Simulation summary

bilayer of a-Al2O3 on top of a-InGaZn4O7, added O atom (bonded to 2 Al at 1.78 to 1.84 Å and 1 In at 2.12 Å; 0.3 Å into the amorphous Al2O3 from the interface) at interstitial O (charge -2; 0.3 Å into the amorphous Al2O3 from the interface) in a stack by PBEsol ΔSCF on HSE06 geometries (remark: atoms' shifts narrowly missed their lab check; one small model of the interface; includes a wider rearrangement of the stack; atoms move off their sites) => O 1s BE shift (reference: mean peak position inside the amorphous Al2O3, defect absent) -0.37 eV, initial-state component of the O 1s binding-energy shift, referenced to the average peak position inside the pristine a-Al2O3 0.14 eV, O 1s CLS, screening part (ref. mean line inside defect-free a-Al2O3) -0.51 eV
SiO2 on Si(110), O atom (bonded to 2 Si at 1.63 to 1.65 Å with an angle of 124°; 2.6 Å from the defect's centre; 5.9 Å into the amorphous SiO2 from the interface) at an O vacancy (charge 0; 3.4 Å into the amorphous SiO2 from the interface) in a stack by HSE06 ΔSCF (remark: atoms' shifts narrowly missed their lab check; one small model of the interface) => O 1s chemical shift relative to the same atom in the absence of the defect -0.35 eV
Ti3AlC(001)/a-HfO2/Ti3AlC(001) stack, added O atom (bonded to 6 Ti at 2.06 to 2.15 Å; 2.0 Å into the electrode from the electrode's outer plane) at O on C's site (2.0 Å into the electrode from the electrode's outer plane) in a stack by r²SCAN ΔSCF (remark: atoms' shifts narrowly missed their lab check; one small model of the interface; the stack's own moments are left out; the shift's zero is unsure by a few tenths of an eV; includes this model's interface dipole) => O 1s BE shift (reference: mean peak position in defect-free amorphous HfO2, 3–5.5 Å from the metal) 0.81 eV
Al2O3-covered In0.5Ga0.5As(110), O atom (bonded to 3 Al at 1.76 to 1.86 Å; 3.3 Å from the defect's centre; 1.7 Å into the amorphous Al2O3 from the interface) at a Ga dangling bond (backed by three As) with added F (charge 0; 0.6 Å into the In0.5Ga0.5As from the interface) in a stack by PBEsol ΔSCF on HSE06 geometries (remark: atoms' shifts narrowly missed their lab check; one small model of the interface; the alloy is an ordered stand-in) => O 1s chemical shift relative to the same atom in the absence of the defect -0.36 eV, O 1s initial-state shift referenced to the same atom without the defect -0.55 eV, O 1s ΔBE, final-state part (with defect minus without, same atom) 0.19 eV
cubic Y2O3 (space group Ia-3), Al_Y-Si_Y, charge -1, on the Y site with 6 O at 2.28 Å and the Y site with 6 O at 2.25 to 2.33 Å, atom: O with 1 Al at 1.79 Å and 2 Y at 2.26 to 2.40 Å, 1.8 Å from the defect by HSE06 ΔSCF on r²SCAN geometries (remark: such values missed their lab check) => change in oxygen 1s binding energy from its perfect-crystal value -0.91 eV
monoclinic HfO2(001) film on an amorphous SiO2 substrate, O atom (bonded to 4 Hf at 2.13 to 2.37 Å; 2.1 Å from the defect's centre; 5.2 Å into the monoclinic HfO2 from the interface) at an O vacancy (charge +2; 5.9 Å into the monoclinic HfO2 from the interface) in a stack by PBEsol ΔSCF on HSE06 geometries (remark: atoms' shifts narrowly missed their lab check; one small model of the interface) => O 1s chemical shift relative to the same atom in the absence of the defect 0.72 eV, O 1s initial-state shift referenced to the same atom without the defect 0.84 eV, O 1s ΔBE, final-state part (with defect minus without, same atom) -0.12 eV
GeO2 on Ge(001) (model 2), O atom (bonded to 2 Ge at 1.75 to 1.76 Å with an angle of 121°; 2.1 Å from the defect's centre; 0.7 Å into the amorphous GeO2 from the interface) at a Ge dangling bond (backed by two O and one Ge) with added F (charge 0; 1.7 Å into the amorphous GeO2 from the interface) in a stack by PBEsol ΔSCF on HSE06 geometries (remark: atoms' shifts narrowly missed their lab check; one small model of the interface) => O 1s BE shift (reference: mean peak position inside the amorphous GeO2, defect absent) -0.89 eV, initial-state component of the O 1s binding-energy shift, referenced to the average peak position inside the pristine a-GeO2 -0.12 eV, O 1s CLS, screening part (ref. mean line inside defect-free a-GeO2) -0.77 eV
amorphous HfO2/monolayer MoS2 stack, O atom (bonded to 3 Hf at 2.02 to 2.13 Å; 1.8 Å from the defect's centre; 3.3 Å into the amorphous HfO2 from the interface) at an O vacancy (charge +2; 4.2 Å into the amorphous HfO2 from the interface) in a stack by PBEsol ΔSCF on HSE06+D3(BJ) geometries (remark: atoms' shifts narrowly missed their lab check; one small model of the interface) => O 1s BE shift (reference: mean peak position inside the amorphous HfO2, defect absent) 0.84 eV, initial-state component of the O 1s binding-energy shift, referenced to the average peak position inside the pristine a-HfO2 0.85 eV, O 1s CLS, screening part (ref. mean line inside defect-free a-HfO2) -0.01 eV
amorphous In-Ga-Zn-O (In:Ga:Zn = 2:1:1), O atom (neighbours Ga at 1.86 Å (which has 4 O), Ga at 1.90 Å (3 O), Zn at 1.99 Å (4 O); 3.15 Å from the defect) at an O vacancy with one H 2.6 Å away (charge -1; as H on metal; the missing O was bonded to 1 In, 1 Ga and 2 Zn; the metals nearest to the vacant site are Ga at 1.6 Å, In at 1.7 Å, Zn at 2.2 Å, Zn at 2.3 Å and Zn at 3.6 Å) by r²SCAN ΔSCF (remark: not checked against measurements; a learned potential made the glass; metals trap two of the electrons, and in HSE06 such forms are almost never as stable as charge +1; without the cell's charged background, about 0.2 eV higher per unit of positive charge) => O 1s XPS binding energy shift vs. the mean over O atoms in the defect-free film 0.26 eV
β-Ga2O3, Al_Ga-Be_Ga, charge -1, on the Ga site with 6 O at 1.94 to 2.07 Å and the Ga site with 4 O at 1.84 to 1.87 Å, atom: O with 1 Be at 1.84 Å, 2 Ga at 1.98 to 2.07 Å and 1 Al at 1.99 Å, 1.8 Å from the defect by PBEsol ΔSCF on r²SCAN geometries (remark: such values missed their lab check) => O 1s XPS chemical shift vs. the equivalent site in the defect-free crystal -0.96 eV, O 1s core-level binding energy shift relative to the average over O sites in the perfect crystal -0.85 eV
H-covered Si(100)-p(2×1) with all dimers doubly occupied (one H per dimer Si), O atom (in C5H6F3O2; bonded to C, and to Si of the surface; accepting an H bond from O) of reacted trifluoroacetylacetone (enol) (turned into C5H6F3O2 (with H from the slab, on Si)), adsorption density 0.85 nm⁻² by r²SCAN ΔSCF on r²SCAN+rVV10 geometries (remark: not checked against measurements; other products may be lower) => core-level O 1s binding-energy shift (relative to O bonded to C in gaseous Htfac) -1.18 eV, initial-state part of the O 1s shift (relative to O bonded to C in gaseous Htfac) 0.42 eV, final-state (screening) part of the O 1s shift (relative to O bonded to C in gaseous Htfac) -1.60 eV
clean Cu(111), O atom (bonded to C and Al, and to Cu of the surface; one of 2 alike) of intact adsorbed Al(OMe)3, adsorption density 1.14 nm⁻² by PBEsol ΔSCF on r²SCAN+rVV10 geometries (remark: not checked against measurements) => core-level O 1s binding-energy shift (relative to O bonded to C and Al in gaseous Al(OMe)3, after adding the adsorbate-free surface's work function) -1.56 eV
amorphous indium zinc oxide with an atomic In:Zn ratio of 1:5, O atom (neighbours Zn at 1.97 Å (which has 4 O), Zn at 2.01 Å (4 O), Zn at 2.01 Å (4 O), Zn at 2.10 Å (4 O); 2.02 Å from the defect) at an O vacancy (charge +2; the missing O was bonded to 4 Zn; nearest metals Zn at 1.9 Å, Zn at 2.0 Å, Zn at 2.1 Å, Zn at 2.9 Å and Zn at 3.3 Å) by HSE06 ΔSCF on r²SCAN geometries (remark: not checked against measurements; a learned potential made the glass; without the cell's charged background, about 0.2 eV higher per unit of positive charge) => O 1s XPS binding energy shift vs. the mean over O atoms in the defect-free film 0.47 eV
amorphous In-Ga-Zn-O (In:Ga:Zn = 3:1:1), O atom (neighbours Ga at 1.86 Å (which has 4 O), In at 2.03 Å (4 O), Zn at 2.07 Å (4 O); 2.88 Å from the defect) at an O vacancy (charge +2; the missing O was bonded to 4 In; nearest metals In at 2.2 Å, In at 2.5 Å, In at 2.6 Å, In at 2.7 Å and In at 3.1 Å) by HSE06 ΔSCF on r²SCAN geometries (remark: not checked against measurements; a learned potential made the glass; without the cell's charged background, about 0.2 eV higher per unit of positive charge) => O 1s XPS binding energy shift vs. the mean over O atoms in the defect-free film 0.78 eV
pristine (110) facet of rutile-type TiO2, O atom (in CHO2; bonded to C, and to Ti of the surface; one of 2 alike) of reacted HCOOH (split into CHO2 (on Ti) and H (on O)), adsorption density 0.87 nm⁻² by PBEsol ΔSCF on r²SCAN+rVV10 geometries (remark: not checked against measurements; other products may be lower) => EB(O 1s) − EB(O 1s, O bonded to C in HCOOH gas) -0.91 eV
bilayer of a-HfO2 on top of a-InGa3Zn2O8, O atom (bonded to 3 Hf at 2.01 to 2.17 Å; 3.9 Å from the defect's centre; 3.0 Å into the amorphous HfO2 from the interface) at an O vacancy with added 2 F (charge 0; 0.3 Å into the amorphous HfO2 from the interface) in a stack by r²SCAN ΔSCF on HSE06 geometries (remark: atoms' shifts narrowly missed their lab check; one small model of the interface) => O 1s chemical shift relative to the same atom in the absence of the defect -0.58 eV
Si4O5N2 on Si(001), O atom (bonded to 2 Si at 1.64 Å with an angle of 166°; 2.2 Å from the defect's centre; 0.4 Å into the amorphous Si4O5N2 from the interface) at an N vacancy (charge 0; spin moment 1 μB; 0.4 Å into the amorphous Si4O5N2 from the interface) in a stack by PBEsol ΔSCF on HSE06 geometries (remark: atoms' shifts narrowly missed their lab check; one small model of the interface; the mean of any spin-split line) => O 1s BE shift (reference: mean peak position inside the amorphous Si4O5N2, defect absent) -0.67 eV
amorphous Ga-Zn oxide (Ga:Zn = 1:2), O atom (neighbours Ga at 1.85 Å (which has 5 O), Zn at 1.89 Å (4 O), Ga at 1.90 Å (5 O); 3.61 Å from the defect) at interstitial H (charge -1; as H on metal; nearest metals Zn at 1.7 Å, Ga at 1.7 Å, Zn at 2.7 Å, Zn at 3.0 Å and Zn at 3.1 Å) by LAK ΔSCF on r²SCAN geometries (remark: not checked against measurements; a learned potential made the glass; usually not the lowest form at this charge; without the cell's charged background, about 0.2 eV higher per unit of positive charge) => O 1s XPS binding energy shift vs. the mean over O atoms in the defect-free film -0.24 eV
amorphous In-Zn oxide (In:Zn = 2:1), O atom (of a hydroxyl; neighbours Zn at 1.91 Å (which has 4 O), In at 2.30 Å (6 O); H at 0.976 Å; 0.98 Å from the defect) at interstitial H (charge +1; as a hydroxyl; nearest metals Zn at 2.4 Å, In at 2.6 Å, In at 2.8 Å, In at 2.9 Å and In at 3.0 Å) by HSE06 ΔSCF on r²SCAN geometries (remark: a learned potential made the glass; the structure isn't a minimum in HSE06; without the cell's charged background, about 0.2 eV higher per unit of positive charge) => O 1s XPS binding energy shift vs. the mean over O atoms in the defect-free film 1.27 eV
hydroxylated α-Al2O3(0001) termination with 15.3 μ-OH/nm², O atom (in a molecule with no bond to the surface; bonded to H and C; donating an H bond to O) of intact adsorbed EtCOOH, adsorption density 0.73 nm⁻² by r²SCAN ΔSCF on r²SCAN+rVV10 geometries (remark: not checked against measurements) => core-level O 1s binding-energy shift (relative to O bonded to H and C in gaseous EtCOOH) -2.49 eV, initial-state part of the O 1s shift (relative to O bonded to H and C in gaseous EtCOOH) -1.07 eV, final-state (screening) part of the O 1s shift (relative to O bonded to H and C in gaseous EtCOOH) -1.42 eV
SiO2 on 4H-SiC(11-20), O atom (bonded to 3 Si at 1.71 to 1.90 Å; 2.3 Å from the defect's centre; 0.5 Å into the 4H-SiC from the interface) at a Si vacancy (charge +2; 2.2 Å into the 4H-SiC from the interface) in a stack by r²SCAN ΔSCF on HSE06 geometries (remark: atoms' shifts narrowly missed their lab check; one small model of the interface; includes a wider rearrangement of the stack; atoms move off their sites; includes this model's interface dipole) => O 1s BE shift (reference: mean peak position inside the amorphous SiO2, defect absent) 1.68 eV
amorphous In-Ga-Zn-O (In:Ga:Zn = 2:1:3), O atom (neighbours Ga at 1.95 Å (which has 5 O), Zn at 2.11 Å (3 O), In at 2.34 Å (5 O), In at 2.36 Å (6 O), In at 2.46 Å (5 O); 2.1 Å from the defect) at an O vacancy (charge 0; the missing O was bonded to 2 In and 1 Zn; nearest metals Zn at 1.3 Å, In at 2.1 Å, In at 2.2 Å, Ga at 2.9 Å and Ga at 3.0 Å) by HSE06 ΔSCF on r²SCAN geometries (remark: not checked against measurements; a learned potential made the glass) => O 1s XPS binding energy shift vs. the mean over O atoms in the defect-free film 0.13 eV
amorphous gallium zinc oxide with an atomic Ga:Zn ratio of 1:5, O atom (neighbours Zn at 1.98 Å (which has 4 O), Zn at 1.98 Å (4 O), Zn at 2.00 Å (4 O), Zn at 2.04 Å (4 O); 2.73 Å from the defect) at an O vacancy holding one H (charge +1; as H on metal; the missing O was bonded to 5 Zn; nearest metals Zn at 1.9 Å, Zn at 2.3 Å, Zn at 2.3 Å, Zn at 2.4 Å and Zn at 2.7 Å) by r²SCAN ΔSCF (remark: not checked against measurements; a learned potential made the glass; without the cell's charged background, about 0.2 eV higher per unit of positive charge) => O 1s XPS binding energy shift vs. the mean over O atoms in the defect-free film 0.21 eV
amorphous In-Ga-Zn-O (In:Ga:Zn = 2:1:2), O atom (neighbours Zn at 1.92 Å (which has 4 O), Zn at 2.00 Å (4 O), In at 2.05 Å (6 O)), quenched sample no. 7, free of defects by r²SCAN ΔSCF (remark: not checked against measurements; a learned potential made the glass) => O 1s XPS binding energy shift vs. the mean over O atoms in the defect-free film -0.64 eV